PBE0-D3(BJ)//ωB97X-D3(BJ) run on gas-phase dissociative ionization e⁻ + ZnEt(NHMe) → Zn(NHMe) + C2H5⁺ + 2 e⁻ (remark: not checked against measurements) finished: thermochemical threshold energy at 0 K = 11.00 eV